the gas-phase dissociation BBr3(SMe2)⁻ (in loosely held pieces) → BBr3⁻ + Me2S
functional: ωB97M-V//ωB97X-D3(BJ)
remark: not checked against measurements
dissociation energy at 0 K: 0.99 eV

the gas-phase dissociation HfF4(PMe3)⁺ → HfF3(PMe3)⁺ + F
functional: ωB97M-V//ωB97X-D3(BJ)
remark: not checked against measurements
dissociation energy at 0 K: 3.75 eV

gas-phase dissociation BMe2(OtBu)⁺ → BMe2⁺ + OtBu
functional: ωB97M-V//ωB97X-D3(BJ)
remark: not checked against measurements
dissociation energy at 0 K: 2.54 eV

gas-phase dissociation Ta(NtBu)F2⁺ → TaF2 + NtBu⁺ (rearranged)
functional: ωB97M-V//ωB97X-D3(BJ)
remark: not checked against measurements; a ground state's spin is unsure
dissociation energy at 0 K: 4.05 eV

gas-phase dissociation La(vinyl)Cl2⁺ (rearranged) → LaCl2⁺ + C2H3
functional: ωB97M-V//ωB97X-D3(BJ)
remark: not checked against measurements
dissociation energy at 0 K: 1.10 eV

the gas-phase dissociation NbOF2⁺ → NbF2 + O⁺
functional: ωB97M-V//ωB97X-D3(BJ)
remark: not checked against measurements
dissociation energy at 0 K: 12.08 eV

the gas-phase dissociation SeH(CF3)⁺ → SeH⁺ + CF3
functional: ωB97M-V//ωB97X-D3(BJ)
remark: not checked against measurements
dissociation energy at 0 K: 2.56 eV

the gas-phase dissociation MoCl(PMe3)⁺ → MoCl⁺ + PMe3
functional: ωB97M-V//ωB97X-D3(BJ)
remark: not checked against measurements
dissociation energy at 0 K: 3.17 eV

breakup of free SnH2(SiH3)⁺ into the SiH3⁺ fragment ion and its neutral partner SnH2
functional: ωB97M-V//ωB97X-D3(BJ)
remark: not checked against measurements
dissociation energy at 0 K: 2.59 eV

gas-phase dissociation InMe3(NH3)⁻ (in loosely held pieces) → InMe2(NH3) + CH3⁻
functional: ωB97M-V//ωB97X-D3(BJ)
remark: not checked against measurements; the ion is at best metastable; a dipole-bound anion wouldn't show in this basis
dissociation energy at 0 K: 2.58 eV

NH2 elimination from gaseous AlF(NH2)2⁺ yielding AlF(NH2)⁺
functional: ωB97M-V//ωB97X-D3(BJ)
remark: not checked against measurements
dissociation energy at 0 K: 2.60 eV

unimolecular gas-phase decomposition of the rearranged W(CF3)F5 monocation to W(CF3)F4 + F⁺
functional: ωB97M-V//ωB97X-D3(BJ)
remark: not checked against measurements
dissociation energy at 0 K: 12.58 eV

the gas-phase dissociation SiF2Br⁻ → SiFBr⁻ + F
functional: ωB97M-V//ωB97X-D3(BJ)
remark: not checked against measurements
dissociation energy at 0 K: 6.47 eV

splitting of the free LaCl⁺ molecular ion into a singly charged lanthanum cation and a neutral chlorine atom
functional: ωB97M-V//ωB97X-D3(BJ)
remark: not checked against measurements; an atom's spin-orbit lowering may be too small
dissociation energy at 0 K: 4.99 eV

gas-phase dissociation S2Cl2⁻ → SCl⁻ + SCl, parent molecule: disulfur dichloride
functional: ωB97M-V//ωB97X-D3(BJ)
remark: not checked against measurements
dissociation energy at 0 K: 2.13 eV

gas-phase dissociation SbHMe2⁺ → SbHMe⁺ + CH3
functional: ωB97M-V//ωB97X-D3(BJ)
remark: not checked against measurements
dissociation energy at 0 K: 2.23 eV